First-principles data

| compound | system | functional | remark | C_Q (e²qQ/h) of ¹⁷O [MHz] | η_Q |
|---|---|---|---|---|---|
| amorphous InGaZnO4 quenched at 270 K/ps | O atom (bonded to 1 In, 1 Ga and 1 Zn at 1.80 to 2.25 Å), defect-free quenched configuration #4 | r2SCAN meta-GGA | such values missed their lab check; a learned potential made the glass; the sign means little, as η is near 1 | 4.27 | 0.96 |